Task: estimate the PBEsol on rescaled r2SCAN geometries result for interstitial bromine (Br_i) in Ta2N in P-31m, trigonal (most stable site, Br next to 6 Ta and 3 N, host Ta/N displaced off the lattice sites, Br taken from HBr with release of H2) (remark: not checked against measurements; the lowest interstitial has a host atom off its site, which may take a high barrier to reach; in the undisturbed crystal it would dissolve less, bind to vacancies more strongly and perhaps move faster; the small cell strains the interstitial, raising its energy).
Answer: solution energy without ZPE correction 7.83 eV and E_sol incl. r2SCAN ZPE 7.85 eV

Q: What does PBEsol on r2SCAN geometries give for a single interstitial Sn atom in a-Ni55W45 (relaxed from the largest voids, site-averaged) (remark: not checked against measurements; a learned potential made the glass)?
A: The E_sol vs. bulk Sn is 0.41 eV.

Q: What does PBEsol on r2SCAN geometries give for an extra Tl atom in fluorosilicate glass (SiOF) with 7% F (q = +3 e, Fermi level in mid-gap, arithmetic mean over the global-minimum sites of the cells) (remark: not checked against measurements; the glass is a bond-switching model)?
A: The E_sol vs. bulk Tl is 9.46 eV and the solution energy relative to a free Tl atom is 7.08 eV.

Q: What does DFT-r2SCAN give for zinc on the niobium site (Zn_Nb) in NbC in Fm-3m, cubic (remark: not checked against measurements)?
A: The heat of solution of zinc (references: bulk Zn and bulk Nb) is 3.83 eV.

Q: What does r2SCAN+rVV10 on rescaled r2SCAN geometries give for interstitial fluorine (F_i) in RuO2 in P4_2/mnm, tetragonal (preferred site, F from HF with H2 evolution) (remark: not checked against measurements; run without spin, though r2SCAN would give the crystal moments)?
A: The solution energy without ZPE correction is 4.37 eV and the E_sol incl. r2SCAN ZPE is 4.33 eV.

Task: estimate the optB86b-vdW on r2SCAN geometries result for interstitial Ga in TiSi in Pnma (remark: not checked against measurements; it pushes an atom of Si off its site).
Answer: Ga defect formation energy (reference: elemental bulk Ga) 4.02 eV

Task: estimate the RPBE on r2SCAN geometries result for sodium on the aluminum site (Na_Al) in RhAl in Pm-3m, cubic (remark: not checked against measurements).
Answer: heat of solution of sodium (references: bulk Na and bulk Al) 2.33 eV

Q: What does DFT-r2SCAN give for a single interstitial Ga atom in a-NbN (relaxed from the largest voids, site-averaged) (remark: not checked against measurements; a learned potential made the glass; an estimate, as the glass settled further at some sites)?
A: The E_sol vs. bulk Ga is 0.97 eV.

Task: estimate the optB86b-vdW on r2SCAN geometries result for zinc on the aluminum site (Zn_Al) in Ni2Al3 in P-3m1, trigonal (lowest-energy inequivalent site, rich limits bounded by the elemental phases or spontaneous vacancy formation, competing compounds not considered) (remark: not checked against measurements).
Answer: Zn impurity formation energy in the Ni-rich limit, referenced to bulk Zn -0.25 eV and Zn impurity formation energy in the Al-rich limit, referenced to bulk Zn 0.78 eV

Task: estimate the PBEsol on r2SCAN geometries result for a single Ge impurity in phosphosilicate glass at 1 P : 8 Si (q = 0, ensemble mean over amorphous models, lowest-energy site in each) (remark: not checked against measurements; the glass is a bond-switching model).
Answer: E_sol vs. bulk Ge 1.53 eV and solution energy relative to a free Ge atom -2.62 eV

Task: estimate the HSE06 on r2SCAN geometries result for a single interstitial Ni atom in a-Hf2Si2O5N2 (q = +1 e, Fermi level in mid-gap, arithmetic mean over the global-minimum sites of the cells) (remark: not checked against measurements; a learned potential made the glass).
Answer: solution energy relative to a free Ni atom -2.93 eV

Task: estimate the PBEsol on r2SCAN geometries result for chromium on the silicon site (Cr_Si) in CoSi2 in Fm-3m, cubic (element-rich limits at μ_i = μ_i(pure element) or where a vacancy formation energy reaches zero, other compounds neglected) (remark: not checked against measurements).
Answer: Cr impurity formation energy in the Co-rich limit, referenced to bulk Cr 0.00 eV and Cr impurity formation energy in the Si-rich limit, referenced to bulk Cr 0.87 eV